{"formula": "pristine Ru(0001)", "case": "HfCl4 adsorbed on a full inhibitor layer of isopropanol (bound by iPrOH → C3H7O* + ½ H2; 3.8 per nm²), A = 1.57 nm² per cell", "xc": "r2SCAN+rVV10", "remark": "not checked against measurements; it binds more strongly between the inhibitors", "adsorption energy for molecular (undissociated) adsorption, negative if favorable [eV]": -0.44}
{"formula": "pristine W(110)", "case": "pentakis(dimethylamido)tantalum adsorbed, A = 1.13 nm² per cell", "xc": "optB88-vdW//r2SCAN+rVV10", "remark": "not checked against measurements; the adsorbed molecule has a nearly broken bond", "adsorption energy for molecular (undissociated) adsorption, negative if favorable [eV]": -1.92}
{"formula": "NH2/NH-terminated amorphous Si3N4 (4.3 NH2/nm², 4.3 NH/nm²)", "case": "bis(2,4-dimethylpentadienyl)ruthenium adsorbed, A = 1.16 nm² per cell", "xc": "r2SCAN+rVV10", "remark": "not checked against measurements; one patch of a glass that a learned potential made; the slab has a lower form", "adsorption energy for molecular (undissociated) adsorption, negative if favorable [eV]": -0.90}
{"formula": "amorphous SiO2 with 4.1 OH per nm²", "case": "MoCl5 adsorbed on a full inhibitor layer of bis(dimethylamino)dimethylsilane (bound by SiMe2(NMe2)2 + H* → SiC4H12N* + C2H7N; 2.1 per nm²), 1.45 nm² cell", "xc": "optB88-vdW//r2SCAN+rVV10", "remark": "not checked against measurements; one patch of a glass that a learned potential made; the slab has a lower form", "adsorption energy for molecular (undissociated) adsorption, negative if favorable [eV]": -1.03}
{"formula": "amorphous Al2O3 surface with an OH density of 7.2 nm⁻²", "case": "Mo(CO)6 adsorbed on a full inhibitor layer of ethanethiol (bound by EtSH + OH* → C2H5S* + H2O; 4.5 per nm²), less one molecule per cell,, A = 1.11 nm² per cell", "xc": "rev-vdW-DF2//r2SCAN+rVV10", "remark": "not checked against measurements; one patch of a glass that a learned potential made; the slab has a lower form", "adsorption energy for molecular (undissociated) adsorption, negative if favorable [eV]": -0.57}
{"formula": "bare Mo(110)", "case": "MoO2Cl2 adsorbed on a full inhibitor layer of 1,3-dimethylimidazol-2-ylidene (bound by IMe → C5H7N2* + ½ H2; 2.6 per nm²), less one molecule per cell,, 1.54 nm² cell", "xc": "rev-vdW-DF2//r2SCAN+rVV10", "remark": "not checked against measurements; its electronic state is in doubt", "adsorption energy for molecular (undissociated) adsorption, negative if favorable [eV]": -4.76}
{"formula": "clean TiN (100) facet", "case": "H2 adsorbed on a full inhibitor layer of hexamethyldisilazane (bound by SiMe3(NHSiMe3) → Si2C6H18N* + ½ H2; 1.7 per nm²), A = 1.78 nm² per cell", "xc": "RPBE//r2SCAN+rVV10", "remark": "r2SCAN+rVV10 missed its lab check on layers' densities and losses", "adsorption energy for molecular (undissociated) adsorption, negative if favorable [eV]": 0.01}
{"formula": "amorphous HfO2 surface with an OH density of 6.7 nm⁻²", "case": "H2O adsorbed on a full inhibitor layer of ethanol (bound by EtOH + OH* → C2H5O* + H2O; 5.9 per nm²), A = 1.19 nm² per cell", "xc": "rev-vdW-DF2//r2SCAN+rVV10", "remark": "r2SCAN+rVV10 missed its lab check on layers' densities and losses; one patch of a glass that a learned potential made; the reference surface relaxed to a lower form", "adsorption energy for molecular (undissociated) adsorption, negative if favorable [eV]": -0.97}
{"formula": "pristine Cu(111)", "case": "imidazole adsorbed, A = 0.88 nm² per cell", "xc": "rev-vdW-DF2//r2SCAN+rVV10", "remark": "this method missed its lab check on desorption", "adsorption energy for molecular (undissociated) adsorption, negative if favorable [eV]": -0.83}
{"formula": "amorphous-like RuO2 layer on Ru(0001) with 3.8 surface OH per nm² (modelling Ru's native oxide)", "case": "tetrakis(dimethylamido)hafnium adsorbed on a full inhibitor layer of acetic acid (bound by AcOH + OH* → C2H3O2* + H2O; 3.8 per nm²), A = 1.57 nm² per cell", "xc": "optB88-vdW//r2SCAN+rVV10", "remark": "not checked against measurements; its electronic state is in doubt; one patch of a glass that a learned potential made", "adsorption energy for molecular (undissociated) adsorption, negative if favorable [eV]": -1.46}